First-principles data

| Formula | Symmetry | System | Method | Remark | Result |
|---|---|---|---|---|---|
| 4H-silicon carbide | - | interstitial Fe, 4H polytype, charge -1, spin 1/2, about C1 symmetry, nucleus: Fe with 4 C at 1.98 to 2.02 Å and 6 Si at 2.19 to 2.27 Å, part of the defect and with the most spin | DD-PBE0 on HSE06 geometries | transition-metal guests' couplings missed their lab check; the orbital term is left out, and may be large | isotropic ⁵⁷Fe hyperfine coupling constant A_iso -13.7 MHz; anisotropic ⁵⁷Fe hyperfine coupling constant b (A∥ = a + 2b) 13.5 MHz |
| SiH₂Cl(ads) → SiHCl(ads) + H(ads) on the Ru(0001) surface | - | - | rev-vdW-DF2 | this method missed its lab check | forward barrier Ea,fwd, referenced to the adsorbed reactant 0.20 eV |
| amorphous SiO2 with 4.1 OH per nm² | - | C atom (in C3H9O3Si; bonded to 3 H and O; one of 3 alike) of the adsorbed product of the step O-H* + SiPh(OMe)3 → O-Si(OMe)3* + C6H6, coverage 0.69 per nm² | r2SCAN ΔSCF on r2SCAN+rVV10 geometries | its lab check passed, but had no case like this; one small patch, and a learned potential made the glass; the surface is metastable, as it has a lower form; the product may have lower forms | C 1s binding energy (referenced to the vacuum level of the adsorbate-free surface, calibrated to one measured line) 292.23 eV |
| V_O–Cl complex near the a-HfO₂/a-In₂O₃ interface | - | 1.3 angstroms inside the In₂O₃ (amorphous) from interface 1 | HISS | one site in one model; a nearby site is lower; a lower state of another sort isn't counted; a lower structure may be missing; not checked against measurements | passivation reaction energy referenced to Cl₂ molecules, with the Fermi level at mid-gap of amorphous In₂O₃ (negative = exothermic) 1.03 eV; reaction energy of passivation by HCl with release of 1/2 H₂, Fermi level at midgap of amorphous In₂O₃ (negative = exothermic) 2.05 eV |
| unimolecular gas-phase decomposition of TiCl₂(NH₂)₂ to TiCl₂(NH₂) + NH₂ | - | - | B2GP-PLYP-D3(BJ)//ωB97X-D3(BJ) | not checked against measurements | BDE at 0 K 3.54 eV |
| Si(100)-p(2×2) (clean, buckled dimers) | - | C atom (in C2H6N; bonded to 3 H and N; one of 2 alike) of reacted SiH(NMe2)3 (split into C4H13N2Si (on Si) and C2H6N (on Si)), adsorbed at an areal density of 0.85/nm² | r2SCAN ΔSCF on r2SCAN+rVV10 geometries | its lab check passed, but had no case like this; other products may be lower | C 1s binding energy (referenced to the vacuum level of the adsorbate-free surface, calibrated to one measured line) 290.70 eV |
| monoclinic ZrO2 | P21/c | C on Zr's site, neutral, C relaxed off the site, like an interstitial beside a vacancy, averaged over directions | PBEsol (partly with r2SCAN force constants) + T-matrix and Boltzmann transport | the same calculation in r2SCAN missed its lab check; the host's anharmonic force constants fit less well than usual | n_defect for a 10% reduction in κL at room temperature 3e+19 cm⁻³; n_defect for a 50% reduction in κL at room temperature 4.4e+20 cm⁻³ |
| Pca21-phase HfO₂ doped with 12.5% Al and 6.25% Ce (cation-site basis) and containing 3.12% compensating O vacancies (O-site basis) | - | unstressed, a single quasi-random Hf₂₆Al₄Ce₂O₆₂ supercell, uniform P reversal in which polar and spacer layers trade places | r2SCAN+rVV10 | this method missed its lab check; real films switch at far lower fields | Ec (intrinsic, max. path slope, forward) 8.5 MV/cm; intrinsic coercive field from the maximum slope of the switching path, backward 4.3 MV/cm |
| bare molybdenum(110) | - | reaction [C5H7O2]* + MoO2Br2 → Br* + [C5H7O2]MoO2Br* at a full inhibitor layer of acetylacetone (enol) (bound by Hacac → C5H7O2* + ½ H2; 3.3 per nm²), 1.54 nm² supercell | r2SCAN+rVV10 | not checked against measurements; from a constrained structure, not a true saddle; the adsorbed precursor is ionized, so this holds only at about one per cell; the true top may be higher | transition-state energy relative to the adsorbed state 1.31 eV |
| the reaction CCHCHC* → 2 CHC* on Al/Ir-terminated IrAl(110) | - | - | RPBE//rev-vdW-DF2 | not checked against measurements | reaction energy with each species adsorbed separately 0.73 eV |
| RuAl | Pm-3m | Al on Ru's site paired with interstitial Ru, lowest such form found | r2SCAN meta-GGA | - | relaxation volume in a 108-site supercell 25.5 Å3; Bader charge of the Al antisite atom 1.64 e; QTAIM charge of the Ru interstitial atom -2.18 e |
| amorphous HfO2 with 6.7 F per nm² | - | reaction Hf(C2H5)3* + F* → Hf vacancy + HfF(C2H5)3(g) at a top Hf atom (originally bonded to 5 F and 1 O), 1.19 nm² cell | r2SCAN+rVV10 | not checked against measurements; one patch of a glass that a learned potential made; the surface is metastable, as it has a lower form | E_des(etch product) 3.84 eV |
| surface reaction Me-amd(ads) + H₂O₂(ads) → HMe-amd(ads) + OOH(ads) on Cu(111) | - | HMe-amd: N,N'-dimethylacetamidine, Me-amd: N,N'-dimethylacetamidinate | harmonic transition-state theory on optB88-vdW//rev-vdW-DF2 | the same calculation in rev-vdW-DF2 missed its lab check on barriers | log₁₀(k_−1/s⁻¹), reverse step, per site with θ = 1 for each reacting adsorbate, T = 300 °C 11.7 |
| gas-phase dissociative electron attachment e⁻ + Hhfac → CF3CCHC(O)CF3⁻ + OH | - | parent molecule: hexafluoroacetylacetone (enol) | ωB97M-V//ωB97X-D3(BJ) | not checked against measurements | 0 K thermochemical limit for the reaction 2.11 eV |
| amorphous indium gallium zinc oxide (In:Ga:Zn = 5:1:3 in atomic ratio) with interstitial oxygen | - | mean of the values at the individual sites | r2SCAN meta-GGA | a learned potential made the glass; not checked against measurements, and a related check on crystals missed; the RPA puts such levels lower in energy | transition level ε(2-/0) measured down from the CBM 0.61 eV |
| amorphous Ga2O3 | - | O vacancy holding one H (charge 0; as H on metal; the missing O was bonded to 3 Ga; nearest metals Ga at 1.9 Å, Ga at 2.0 Å, Ga at 2.4 Å, Ga at 3.4 Å and Ga at 3.6 Å) | r2SCAN meta-GGA | not checked against measurements; a learned potential made the glass; it may ionize in a larger cell; this form is never the stable one in HSE06 | second-moment width √M2 of the full In, Ga and H ESR hyperfine envelope 175.8 mT; residual In, Ga and H hyperfine-induced ESR width without the dominant nucleus (SD of the full spectrum about its centre) 49.6 mT; participation ratio (PR) of the spin density as a fraction of a roughly 180-atom cell 0.030 |
| gaseous Hf(NH2)2(NMe2) | - | name: diamido(dimethylamido)hafnium | B2GP-PLYP-D3(BJ)//ωB97X-D3(BJ) | not checked against measurements | vertical ionization energy 5.68 eV; adiabatic ionization energy (AIE) 5.55 eV; EA (vertical) 0.19 eV; electron affinity (adiabatic) 0.30 eV; VDE (anion) 0.49 eV |
| antipolar orthorhombic (Pbca) ZrO2 with Ge on 12.5% of the cation sites, with the dopants filling adjacent cation planes in turn, normal to the polar phase's a axis | - | unstrained Zr₂₈Ge₄O₆₄ supercell | HSE06 on r2SCAN+rVV10 geometries | not checked against measurements | calculated electronic band gap (counting any defect levels) 4.7 eV |
| a-MoO₃ surface (4.1 OH nm⁻²) representing the native oxide of molybdenum | - | reaction O-H* + MoOCl4 → O-MoCl4(OH)*, 1.46 nm² supercell | r2SCAN+rVV10 | not checked against measurements; one patch of a glass that a learned potential made | reaction energy to the adsorbed products, relative to the separated reactants -0.06 eV |
| AlN(0001) with 0.75 F per top-layer Al atom | - | Cl atom (bonded to Hf, and to Al of the surface; one of 2 alike) of intact adsorbed HfCl4, adsorbed at an areal density of 1.00/nm² | PBEsol ΔSCF on r2SCAN+rVV10 geometries | its lab check passed, but had no case like this; the slab has an unscreened polarization field; the slab's own field lowers the top's lines by roughly 0.55 eV against the substrate's; a bond of the surface opens | Cl 2p3/2 binding energy (referenced to the vacuum level of the adsorbate-free surface, calibrated to one measured line) 205.62 eV |
| gaseous Ge(SiH3)2 | - | name: bis(silyl)germanium | ωB97X-D3(BJ) | - | Ge Hirshfeld charge 0.11 e; Hirshfeld charge on each silyl ligand -0.06 e |
| O_S–V_S complex with both defects in the same S plane of free-standing monolayer 2H-MoS₂ | - | - | r2SCAN+rVV10+SOC | such values missed their lab check | transition level ε(0/+) measured from the VBM -0.23 eV; transition level ε(0/+) measured down from the CBM 1.96 eV; vacuum-referenced (+1/0) charge transition level -6.35 eV; transition level ε(-/0) measured from the VBM 1.53 eV; transition level ε(-/0) measured down from the CBM 0.20 eV; vacuum-referenced (0/-1) charge transition level -4.60 eV |
| a 4-layer stack of WSe2 in AbA BcB AbA BcB stacking | - | sites lettered from the bottom, anions in capitals, in an applied vertical field D/ε0, positive upward, atoms held fixed | HSE06 on r2SCAN+rVV10 geometries | not checked against measurements | slope of the potential step versus applied field (out-of-plane electronic polarizability per unit area divided by ε_0) 22.02 Å |
| Al3Nb | I4/mmm | Nb on Al's site paired with one Al vacancy, D022 structure | RPBE + transition-state theory with r2SCAN vibrations | the same calculation in r2SCAN missed its lab check on diffusion in compounds; uses lower magnetic states in which it wasn't relaxed | log10 of the defect diffusion coefficient along the c axis in cm²/s at 300 °C -15.4 |